Simulation summary

amorphous InGaZnO4 (cooled at 3 K/ps), O atom (bonded to 1 In, 2 Ga and 1 Zn at 1.95 to 2.24 Å), defect-free, quenched sample 3
functional: DFT (r2SCAN)
remark: such values missed their lab check; a learned potential made the glass
¹⁷O C_Q: -2.53 MHz
electric field gradient asymmetry parameter: 0.51

silanol-terminated alpha-quartz SiO$_2$ (0001) surface, 9.7 OH nm⁻², all geminal, etch step (*O)2SiF2 + HCOOH(g) → (*O)SiF2(OCHO) + *OH (HCOOH breaking the Si-O back bond), in-plane supercell area: 1.44 nm2
functional: HSE06-D3(BJ)//r2SCAN+rVV10
remark: r2SCAN+rVV10 missed its lab check on barriers
barrier height measured from the adsorbed state: 1.96 eV
relative energy of the transition state, with the separated reactants as zero: 1.21 eV
E$_a$,rev: 0.46 eV

reaction of Hf(OH)$_3$(OHf(OH)$_3$) with NH$_3$ in water to yield Hf(OH)$_3$(NH$_2$) and Hf(OH)$_4$, in pure water, 1 M undissociated molecules, continuum solvation only
functional: ωB97M-V/SMD//B3LYP-D4
remark: checked against only a few measurements
G(products) − G(reactants) at 25 °C: 86.0 kJ/mol
E$_{el}$(products) − E$_{el}$(reactants): 91.9 kJ/mol

gaseous TaF2⁻, triplet, anion of: tantalum difluoride
functional: ωB97X-D3(BJ)
remark: a ground state's spin is unsure
harm. freq. (mode 1/4, ascending): 90 cm-1
harm. freq. (mode 2/4, ascending): 91 cm-1
harm. freq. (mode 3/4, ascending): 572 cm-1
harm. freq. (mode 4/4, ascending): 602 cm-1

amorphous InGaZnO_x (In/Ga/Zn molar ratio 10/1/1), In atom (bonded to 5 O at 2.02 to 2.22 Å), defect-free quenched configuration #2
functional: r2SCAN with semicore states
remark: such values missed their lab check, which had only other elements; a learned potential made the glass
C_Q (e²qQ/h) of ¹¹⁵In: -211 MHz

non-crystalline In-Ga oxide of metal composition In:Ga = 3:1, O atom (neighbours Ga at 1.82 Å (which has 5 O), In at 2.06 Å (7 O), In at 2.10 Å (6 O)), defect-free, melt-quenched sample 2, broadened by 1 eV, energy scale aligned to the experimental peak of ZnO
functional: r2SCAN with half a core hole
remark: such values missed their lab check; a learned potential made the glass
O K-edge absorption onset at a cross section of 0.25 Mb: 531.43 eV
O K-edge XAS centroid (528–548 eV): 539.56 eV
O K-edge NEXAFS peak position (1st of 3): 532.8 eV
hν at the 2nd of 3 O K-edge absorption maxima: 537.4 eV
energy of the 3rd of 3 absorption maxima at the oxygen K edge: 539.3 eV

O vacancy near the amorphous Al$_2$O$_3$/β-Ga$_2$O$_3$($\bar{2}$01) interface, 0.8 Å into the β-Ga2O3 from interface 2, at a site bonded to 3 Ga
functional: hybrid DFT (HSE06)
remark: one site in one model; shallow levels aren't counted; includes a wider rearrangement of the stack
stable charge with the Fermi level at the VBM of β-Ga2O3: 2 e
stable charge with the Fermi level at the CBM of β-Ga2O3: 0.00 e

rutile SnO2 in P42/mnm, Hf on Sn's site, neutral, 1e20 defects/cm³, averaged over directions
functional: PBEsol (partly with r2SCAN force constants) + T-matrix and Boltzmann transport
remark: the same calculation in r2SCAN missed its lab check
lattice thermal conductivity κ$_L$ at 300 K for a boundary mean free path of 20 nm: 9.92 W/(m·K)
lattice thermal conductivity κ$_L$ at 300 K for a boundary mean free path of 100 nm: 17.4 W/(m·K)
lattice thermal conductivity κ$_L$ at 300 K for a boundary mean free path of 1000 nm: 25.8 W/(m·K)

wurtzite AlN in P63mc, Ge on N's site, charge 0, spin 1/2, about C1 symmetry, nucleus: Al with 3 N at 1.88 to 1.89 Å and 1 Ge at 2.26 Å, 2.26 Å from the atom with the most spin
functional: r2SCAN on HSE06 geometries
remark: the isotropic part lacks core polarization
²⁷Al isotropic hyperfine coupling constant: -14.7 MHz
²⁷Al anisotropic hyperfine constant b (A∥ = a + 2b): 0.53 MHz

aqueous [Cu(CN)(H2O)4]⁺, square pyramidal, doublet, ligand bound by 1 C; ligand, in any protonation state: cyanide
functional: B3LYP-D4/C-PCM with no outer waters
length of the O–H bond to the most positive H atom: 0.973 Å
zero-point energy (ZPE): 278.9 kJ/mol
number of atoms coordinated to Cu: 5

additional Rh atom in carbon-doped oxide (SiCOH) with one methyl per Si atom, q = 0, average of the lowest-energy sites of the cells
functional: DFT (r2SCAN)
remark: the glass is a bond-switching model
Q$_B$(Rh): -0.24 e
total spin magnetic moment: 1 μ_B

first intermediate species in the mechanism by which H$_2$F$_3$⁻ splits the Si–O linkage of Si(OH)$_3$–OSiH$_3$ (a molecular cluster model of SiO$_2$) in water, 3 further explicit waters, etchant at 1 mol/L, associative path; at this point: adduct
functional: ωB97M-V/SMD//B3LYP-D4
WBI of the Si–O bond to the leaving group: 0.68
IAO charge on the central Si atom: 1.92 e
IAO charge on the leaving O: -1.03 e
Wiberg index of the Si–F bond just formed: 0.50

amorphous InGaZnO_x (In/Ga/Zn molar ratio 2/3/1), O atom (neighbours Ga at 1.90 Å (which has 5 O), In at 2.16 Å (5 O), In at 2.17 Å (6 O); 3.92 Å from the defect) at an O vacancy (charge 0; the missing O was bonded to 1 In and 2 Ga; nearest metals Ga at 1.4 Å, Ga at 1.7 Å, In at 2.3 Å, Ga at 3.5 Å and Zn at 3.6 Å)
functional: LAK on r2SCAN geometries
remark: such values missed their lab check; a learned potential made the glass; the sign means little, as η is near 1
¹⁷O C_Q: -2.84 MHz
electric field gradient asymmetry parameter: 0.94

gaseous CrOF, name: fluorooxochromium
functional: ωB97M-V without VV10//ωB97X-D3(BJ)
μ$_{tot}$: 2.20 D

H-free amorphous silicon oxycarbide with 9 at.% C (Si$_{42}$C$_{10}$O$_{64}$ model), reaction Si-C + NH3 → Si-NH2 + H-C of one molecule with one Si-C bond, at one 1.89 Å bond picked as typical, with the attacked Si bonded to 2 O and 2 C, and the leaving C to 4 Si at angles of 84°, 103° and 112° to the bond, with the molecule beside it, before it reacts
functional: r2SCAN+rVV10
remark: the glass is a bond-switching model; other bonds change too
Si···C separation of the attacked centre and the leaving atom: 1.88 Å
distance between the attacked Si and the N of the molecule: 3.62 Å
distance between the N of the molecule and the transferred H: 1.02 Å
distance between the leaving-group carbon and the transferring hydrogen: 4.82 Å

gas-phase reaction GaMe2(SiCl3) → GaMe2 + SiCl3
functional: a collision-limit estimate on PBE0-D3(BJ)
remark: not checked against measurements
upper limit of log10 k∞ (k∞ in s⁻¹) at 200 °C: -14.2
upper limit of log10 k∞ (k∞ in s⁻¹) at 300 °C: -8.5
upper limit of log10 k∞ (k∞ in s⁻¹) at 400 °C: -4.6

amorphous Ta2O5 with 4.7 OH per nm², reaction O-H* + MoCl5 → O-MoCl4* + HCl at a full inhibitor layer of bis(dimethylamino)dimethylsilane (bound by SiMe2(NMe2)2 + H* → SiC4H12N* + C2H7N; 3.1 per nm²), less one molecule per cell,, 1.27 nm² cell, gas at 10 Pa
functional: transition-state theory on optB88-vdW//r2SCAN+rVV10
remark: not checked against measurements; an unconfirmed saddle; one patch of a glass that a learned potential made; other bonds change too; the adsorbed precursor is ionized, so this holds only at about one per cell; the slab has a lower form; with estimated vibrations
lg(r$_{net}$ / s⁻¹) per site, competing pathways excluded, T = 250 °C: 4.1
lg(r$_{net}$ / s⁻¹) per site, competing pathways excluded, T = 400 °C: 4.0
lg(r$_{net}$ / s⁻¹) per site, competing pathways excluded, T = 550 °C: 3.4

parallel-stacked BN bilayer with the top-layer anions directly above the bottom-layer cations, biaxial strain ε = +2%, site order: bottom to top, uppercase = anion
functional: r2SCAN+rVV10
remark: not checked against measurements
valence band edge E$_v$(K) relative to the vacuum above the top surface: -6.040 eV
fraction of the VBM probability density in layer 1 from the bottom: 100 %
fraction of the VBM probability density in layer 2 from the bottom: 0.00 %
CBM at M vs. vacuum (top surface): -1.059 eV
projected weight of the lowest-energy conduction band state on layer 1 from the bottom: 37 %
projected weight of the lowest-energy conduction band state on layer 2 from the bottom: 63 %

V3B4 in Immm, (100) top surface, current in that plane and perpendicular to [010], single crystal with fully diffuse surfaces
functional: r2SCAN + a Boltzmann size-effect model
remark: not checked against measurements; its bulk resistivity comes from a calculation that missed its lab check
thin-film resistivity at 295 K and 5 nm thickness: 20.7 μΩ·cm
thin-film resistivity at 295 K and 10 nm thickness: 15.6 μΩ·cm
thin-film resistivity at 295 K and 20 nm thickness: 12.9 μΩ·cm

OAc⁻ formation from Ir(OAc)$_3$ by gas-phase DEA with loss of neutral Ir(OAc)$_2$
functional: B2GP-PLYP-D3(BJ)//ωB97X-D3(BJ)
remark: not checked against measurements
thermodynamic threshold (T = 0 K): 0.20 eV

the reaction Si3H8* + Cl* → SiH3SiH2SiH2* + HCl* on Si-terminated PtSi(011) (axes b < a < c)
functional: rev-vdW-DF2
transition-state Si–H bond length for the bond being broken: 1.98 Å
r(H···Cl) of the newly forming bond in the transition structure: 1.59 Å
imaginary frequency of the transition state (magnitude, rigid slab): 928 cm-1
net adsorbate charge at the transition state from Bader analysis: -0.25 e
ZPE difference between transition state and initial state: -0.11 eV

Ge-centred dangling bond with Si₂Ge back-bonds near the SiO$_2$/Si$_{0.5}$Ge$_{0.5}$(001) interface with Si$_{0.5}$Ge$_{0.5}$ at its own relaxed lattice constant, 0.5 Å into the Si0.5Ge0.5 from interface 2, total charge 0, reaction: Ge• + H2 → Ge-H + H
functional: LC-ωPBE
remark: one path at one site in one model; the released atom ends up bonded, not free; the same calculation in HSE06 missed its lab check
activation energy of the reverse reaction: 1.48 eV

tetragonal Zr$_2$Si in I4/mcm, tetragonal, V$_{\mathrm{Si}}$
functional: LAK + defect scattering theory
remark: not checked against measurements
Tr(Δρ$_0$)/(3c) (c → 0): 17.6 μΩ cm per at.%

the reaction Si2H6* → SiH3SiH2* + H* on Rh(111) precovered with 9.9 Si per nm², 1.01 nm² cell
functional: rev-vdW-DF2
remark: this method missed its lab check on clean surfaces' barriers
activation energy from the adsorbed reactant: 0.25 eV
E$_a$ of the reverse step, with the products adsorbed apart as the reference: 1.35 eV
saddle-point energy with respect to the gaseous reactant: -0.13 eV

bare ($\bar{1}$11) surface of monoclinic HfO$_2$, F atom (in F3Si; bonded to Si; one of 2 alike) of reacted SiF4 (split into F3Si (on Hf and O) and F (on Hf)), at a coverage of 0.76/nm²
functional: HSE06 ΔSCF on r2SCAN+rVV10 geometries
remark: its lab check passed, but had no case like this; other products may be lower
F 1s BE (vs. E$_{vac}$ of the adsorbate-free surface, one-point calibration to experiment): 692.70 eV

hexagonal Co in P6$_3$/mmc, hexagonal, cleavage fracture on a (0001) plane decorated with Re_Co substitutional defects, 4.78 Re atoms/nm² (1 per 4 primitive surface cells), charge-neutral supercell, cleaved between atomic layers 1.98 Å apart
functional: RPBE on rescaled PBEsol geometries
remark: the same calculation in PBEsol missed its lab check
segregation energy per Re atom from the bulk to the relaxed fracture surface (negative for an embrittler): 0.32 eV
change in relaxed work of separation ΔW$_{sep}$/W$_{sep}$,0 relative to the pure crystal: 6.2 %

pristine platinum (111) surface, one impact of a neutral 6.8 eV Xe atom, θ$_i$ = 45° from the normal, impact parameters b$_1$ = 0.89 Å and b$_2$ = 1.11 Å (both top-layer Pt), T$_s$ = 0 K, at F$_{max}$ on the projectile
functional: RPBE on r2SCAN geometries
remark: not checked against measurements; one trajectory, not a mean
potential energy change ΔE$_{pot}$ from the resting slab and far-off projectile: 4.17 eV

pristine tungsten (110) substrate, O atom (in OH; bonded to H, and to 3 W of the surface; one of 2 alike) of reacted H2O2 (split into 2 × OH (on W)), at a coverage of 0.88/nm²
functional: r2SCAN ΔSCF on r2SCAN+rVV10 geometries
remark: not checked against measurements; other products may be lower
O 1s binding energy plus the adsorbate-free surface's work function, minus the 1s binding energy of O bonded to H and O in gas-phase H$_2$O$_2$: -3.22 eV
initial-state part of the O 1s shift (relative to O bonded to H and O in gaseous H2O2, after adding the adsorbate-free surface's work function): 1.11 eV
final-state (screening) part of the O 1s shift (relative to O bonded to H and O in gaseous H2O2, after adding the adsorbate-free surface's work function): -4.33 eV

B19 IrW
functional: TASK
remark: not checked against measurements
specific Sharvin conductance, (001) plane: 0.803 ×10¹⁵ S/m²
specific Sharvin conductance, (100) plane: 1.02 ×10¹⁵ S/m²
specific Sharvin conductance, (010) plane: 1.01 ×10¹⁵ S/m²
specific Sharvin conductance, (110) plane: 1.06 ×10¹⁵ S/m²
specific Sharvin conductance, (101) plane: 0.966 ×10¹⁵ S/m²
specific Sharvin conductance, (011) plane: 1.00 ×10¹⁵ S/m²

wurtzite AlN containing 8.33 at.% lanthanum relative to total cations, (0001)-oriented film at +2% biaxial strain, single Al$_{44}$La$_4$N$_{48}$ special quasirandom structure
functional: r2SCAN+rVV10
remark: not checked against measurements
unit-cell parameter a: 3.243 Å
lattice constant c: 5.007 Å

gaseous Zr(CH2Ph)(NMe2)3
functional: PBE0-D3(BJ)
Zr-C bond distance, center to ligand: 2.297 Å
Zr-N bond distance, center to ligand: 2.032 Å
intrinsic atomic orbital charge on the central Zr: 1.36 e
Bader partial charge on the Zr centre: 2.32 e

pristine ruthenium (0001) substrate, Si atom (bonded to 2 Cl, and to 3 Ru of the surface) of intact adsorbed SiCl2, at a coverage of 0.99/nm²
functional: PBEsol ΔSCF on r2SCAN+rVV10 geometries
remark: its lab check passed, but had no case like this; at best metastable, as a reacted form is lower
Si 2p3/2 core-level binding energy relative to E$_F$ (calibrated against one experimental peak): 100.16 eV